DFT results

ZrNi₂As₂ [No. 139] / DFT (r2SCAN) (remark: without LO-TO splitting) / highest-frequency Γ mode without LO–TO splitting: 274 cm⁻¹
Ca₂La₄Mn₂ON [No. 139] / DFT-PBEsol (remark: without LO-TO splitting) / highest-frequency Γ mode without LO–TO splitting: 405 cm⁻¹
Hf₂PtPd [No. 38] / DFT-PBEsol (remark: without LO-TO splitting) / highest-frequency Γ mode without LO–TO splitting: 175 cm⁻¹
Ga2SbS4 [I4/m], +1.6% biaxial strain in the (001) plane / DFT-PBEsol (remark: without LO-TO splitting) / highest-frequency Γ mode without LO–TO splitting: 383 cm⁻¹
RbLiWO4 [I-4] / DFT (LDA) (remark: without LO-TO splitting) / highest-frequency Γ mode without LO–TO splitting: 963 cm⁻¹
Ti₃Co [No. 71], +3% shear strain between [100] and [001] / DFT (r2SCAN) (remark: without LO-TO splitting) / highest-frequency Γ mode without LO–TO splitting: 310 cm⁻¹
Ga₂AlN₃ [No. 119], at 5 GPa / DFT (r2SCAN) (remark: without LO-TO splitting) / highest-frequency Γ mode without LO–TO splitting: 775 cm⁻¹
ReInAl₂ [No. 139], on the lattice of MnInAl2 / DFT-PBEsol (remark: without LO-TO splitting) / highest-frequency Γ mode without LO–TO splitting: 340 cm⁻¹
Pb₂Sn₂SeTe₃ [No. 160], +1% biaxial strain in the (0001) plane, other dimensions held / DFT-PBEsol (remark: without LO-TO splitting) / highest-frequency Γ mode without LO–TO splitting: 134 cm⁻¹
Cu₂InGaSe₄ [No. 121] / optB88-vdW (remark: without LO-TO splitting) / highest-frequency Γ mode without LO–TO splitting: 255 cm⁻¹
K2AgSbO4 [I-4], +2% biaxial strain in the (001) plane / DFT (r2SCAN) (remark: without LO-TO splitting) / highest-frequency Γ mode without LO–TO splitting: 692 cm⁻¹
Ag2Ga3 [P-3m1] / MACE-MPA-0 (machine-learned potential) (remark: without LO-TO splitting) / highest-frequency Γ mode without LO–TO splitting: 153 cm⁻¹
MgHfRuCu [No. 216] / PET-MAD-S 1.6 (machine-learned potential) (remark: without LO-TO splitting) / highest-frequency Γ mode without LO–TO splitting: 294 cm⁻¹
Zn₂Hg₂SeTe₃ [No. 156], -2.4% biaxial strain in the (10-10) plane / PET-MAD-S 1.6 (machine-learned potential) (remark: without LO-TO splitting) / highest-frequency Γ mode without LO–TO splitting: 198 cm⁻¹
Zn2MnI6 [P-31m] / rVV10 (remark: without LO-TO splitting) / highest-frequency Γ mode without LO–TO splitting: 157 cm⁻¹
SnHfO₄ [No. 47] / DFT-PBEsol (remark: without LO-TO splitting) / highest-frequency Γ mode without LO–TO splitting: 780 cm⁻¹
CsYZnSe3 [Cmcm] / DFT-PBEsol (remark: without LO-TO splitting) / highest-frequency Γ mode without LO–TO splitting: 236 cm⁻¹
Al₃BAs₃Sb [No. 156] / hybrid DFT (HSE06) (remark: doubtful: differences from other cells or methods may come from unequal k-meshes, smearings or other settings; without LO-TO splitting) / highest-frequency Γ mode without LO–TO splitting: 591 cm⁻¹
ZrGaCd₂ [No. 139] / DFT-PBEsol (remark: without LO-TO splitting) / highest-frequency Γ mode without LO–TO splitting: 191 cm⁻¹
MgCuAl [Imma], at 10 GPa / hybrid DFT (HSE06) (remark: without LO-TO splitting) / highest-frequency Γ mode without LO–TO splitting: 497 cm⁻¹
LaZnGa2 [R-3m] / HSE12s (remark: without LO-TO splitting) / highest-frequency Γ mode without LO–TO splitting: 201 cm⁻¹
Mg2Pb3S3Se2 [R-3m] / hybrid DFT (HSE06) (remark: without LO-TO splitting) / highest-frequency Γ mode without LO–TO splitting: 304 cm⁻¹
NiZrF6 [Fm-3m] / PBE0-1/3 (remark: without LO-TO splitting) / highest-frequency Γ mode without LO–TO splitting: 678 cm⁻¹
NbTa₂Mo [No. 225] / rev-vdW-DF2 (remark: without LO-TO splitting) / highest-frequency Γ mode without LO–TO splitting: 217 cm⁻¹